Calculated properties

Q: What does ωB97X-D3(BJ) give for gaseous SiMe3(dmae) (name: (2-dimethylaminoethoxy)trimethylsilane)?
A: The largest ∠C–Si–N is 167 degrees, the smallest angle subtended at silicon by its carbon and oxygen neighbours is 105 degrees, the largest ∠C–Si–O is 112 degrees and the N–Si–O interatomic angle is 63 degrees.